First-principles data

CdCN2 (space group No. 166), -1.5% biaxial strain parallel to (11-20)
functional: r²SCAN
lowest optical phonon at the zone centre (negative if imaginary): 204.2 cm⁻¹
mean lattice thermal conductivity at 300 K: 7.789 W/(m K)
lattice thermal conductivity across the c axis at 300 K: 6.812 W/(m K)
lattice thermal conductivity along the c axis at 300 K: 9.743 W/(m K)
mean lattice thermal conductivity at 300 K with a single isotope of each element: 7.862 W/(m K)

Zn3Cd2S3Se2 (space group No. 44), +3% biaxial strain parallel to (010)
functional: GGA-PBEsol
lowest optical phonon at the zone centre (negative if imaginary): 44.27 cm⁻¹

MgGeAs2 (space group No. 122), at a pressure of 4.5 GPa
functional: Hartree-Fock
lowest optical phonon at the zone centre (negative if imaginary): 98.80 cm⁻¹

Cu2Pd (space group No. 12), ε_[100] = +2.4%, uniaxial
functional: GGA-PBEsol
lowest optical phonon at the zone centre (negative if imaginary): 109.6 cm⁻¹

ZnSnSe2 (space group No. 186)
functional: rVV10
lowest optical phonon at the zone centre (negative if imaginary): 20.71 cm⁻¹

InNi2Ti (space group No. 225)
functional: HSE
lowest optical phonon at the zone centre (negative if imaginary): 103.9 cm⁻¹

CdHg2ZnTe4 (space group R3m)
functional: PET-OMAD-S (machine-learned potential)
lowest optical phonon at the zone centre (negative if imaginary): 15.20 cm⁻¹
mean lattice thermal conductivity at 300 K: 0.767 W/(m K)
lattice thermal conductivity across the c axis at 300 K: 0.914 W/(m K)
lattice thermal conductivity along the c axis at 300 K: 0.473 W/(m K)
mean lattice thermal conductivity at 300 K with a single isotope of each element: 0.772 W/(m K)

Ti4PSb3 (space group Cmmm)
functional: r²SCAN
lowest optical phonon at the zone centre (negative if imaginary): 49.97 cm⁻¹

Co4Ir3Ni (space group No. 21)
functional: PET-OMat-S (machine-learned potential)
lowest optical phonon at the zone centre (negative if imaginary): 92.62 cm⁻¹

ZnPdPtZr (space group No. 216)
functional: GGA-PBEsol
lowest optical phonon at the zone centre (negative if imaginary): 89.12 cm⁻¹

NbLaO4 (space group No. 12)
functional: GGA-PBEsol
lowest optical phonon at the zone centre (negative if imaginary): -120.1 cm⁻¹
mean electronic relative permittivity: 4.490
long-wavelength refractive index (mean over directions): 2.119
experimental value: NbLaO4 (fergusonite, C2/c): refractive index 2.187 (single crystal, greatest principal value)

SnGe (space group No. 164), at a pressure of 4 GPa
functional: GGA-PBEsol
lowest optical phonon at the zone centre (negative if imaginary): 20.36 cm⁻¹